DFT results

A neutral Ge atom on Si's site in 4H-SiC(0001):H (lateral cell area of 0.98 nm²) was studied in RPBE//r²SCAN+rVV10 (remark: r2SCAN+rVV10 missed its lab check), where its segregation energy from the fifth atomic layer to the top atomic layer (negative if favourable) equals -0.20 eV and its E_seg (atomic layer 5 → 3, negative if favorable) equals 0.01 eV.

A neutral P atom on Si's site in H-covered 4H-SiC(0001) (0.98 nm² cell) was studied in RPBE//r²SCAN+rVV10 (remark: r2SCAN+rVV10 missed its lab check), where its segregation energy from the fifth atomic layer to the top atomic layer (negative if favourable) equals -0.26 eV, its E_seg (atomic layer 5 → 3, negative if favorable) equals -0.06 eV and its segregation energy from the fifth atomic layer to the top atomic layer, with that site's H gone to the gas as ½ H2 (negative if favourable) equals -1.30 eV.